Calculated properties

Compound & Space group & System & Method & Remark & Energy difference ΔE relative to the calculation started from ferromagnetic (FM) order [meV per Co atom] \\
\hline
Al4CoNb2 & Cm & spins alternating (110) planes & r2SCAN+rVV10 & doubtful: it includes the strain energy of another functional's geometry & -21.67 \\